Compound, Space group, Case, Theory, Distance between As and its nearest neighbor Zn in the -1 charge state [Å], "off-center distance of the As dopant, charge state -1 [Å]"
Zn4SeS3, P-43m, "As on S's site, an ordered alloy", DD-RSH-CAM, 2.36, 0.01